Computed values

According to r²SCAN, the B_Si–H complex near the interface between SiO₂ and the polar faces of 4H-SiC (3.7 Å deep in 4H-SiC, interface 1, Si-face (0001) 4H-SiC/SiO₂) (remark: one site in one model; not checked against measurements) has a binding energy (bound if positive) versus interstitial H at a depth of 7.0 Å in 4H-SiC, Fermi energy at the VBM of 4H-SiC of 2.60 eV, an E_bind(H) w.r.t. H_i 7.0 Å into 4H-SiC, positive if bound, E_F = E_midgap of 4H-SiC of 2.69 eV and a binding energy of H (positive for bound) referenced to the H interstitial 7.0 Å deep in 4H-SiC, E_F at the conduction-band minimum of 4H-SiC of 0.28 eV.